Q: What does hybrid DFT (HSE06) give for a NbV4Mn5(101) slab (P4/mmm, #123) (thickness t = 5.6 Å)?
A: The density of electronic states g(E) within roughly 0.2 eV on either side of the Fermi level is 0.472 states/eV per atom.

Task: estimate the DFT (PBEsol) result for a VO2(010) slab (Cmcm, #63) (thickness t = 10.4 Å).
Answer: density of electronic states g(E) within roughly 0.2 eV on either side of the Fermi level 0.485 states/eV per atom, spin polarization near E_F 99.98 % and max. atomic spin moment m_s 1.274 μ_B

Task: estimate the hybrid DFT (HSE06) result for MnNiCu2 (I-4m2, #119).
Answer: density of electronic states g(E) within roughly 0.2 eV on either side of the Fermi level 0.247 states/eV per atom, spin polarization near E_F -7.91 % and max. atomic spin moment m_s 4.141 μ_B

Q: What does DFT (PBEsol) give for the (110) surface of Fe5WSi4 (P4/mmm) (7.7 Å film)?
A: The density of electronic states g(E) within roughly 0.2 eV on either side of the Fermi level is 0.845 states/eV per atom.

Q: What does hybrid DFT (HSE06) give for a Zn4Al(10-11) slab (R-3m, #166) (thickness t = 9.6 Å) (remark: doubtful)?
A: The density of electronic states g(E) within roughly 0.2 eV on either side of the Fermi level is 0.264 states/eV per atom.

Q: What does N12 give for the (11-20) surface of RaWF6 (R-3m) (7.6 Å film)?
A: The density of electronic states g(E) within roughly 0.2 eV on either side of the Fermi level is 1.713 states/eV per atom.

Q: What does WC give for a (010)-oriented film of MgTiAu4 (t_film ≈ 9 Å, surface ∥ parent {001}_tet, Hg replacing the outermost Au)?
A: The density of electronic states g(E) within roughly 0.2 eV on either side of the Fermi level is 0.789 states/eV per atom.

Q: What does DFT (PBEsol) give for a Hf2Te3(10-10) slab (R-3, #148) (thickness t = 7.9 Å)?
A: The density of electronic states g(E) within roughly 0.2 eV on either side of the Fermi level is 0.470 states/eV per atom.